Compound & Space group & System & Functional & Remark & Change in relaxed work of separation per In atom (bulk-to-surface segregation energy, negative if embrittling) [eV] & Relative change in relaxed W$_{sep}$ vs. the pure crystal [%] & Relaxed W$_{sep}$ (total for the two surfaces) [J/m2] \\
\hline
molybdenum disilicide & No. 139 & cleavage through a sheet of In on Si sites in the (001) plane, C11b structure, In sheet of 2.44 nm⁻² or 1 per 4 primitive surface cells, uncharged cell, fracture plane between atomic layers spaced 1.33 Å, Si outermost on each face & r²SCAN & not checked against measurements & -2.44 & -19.3 & 3.98 \\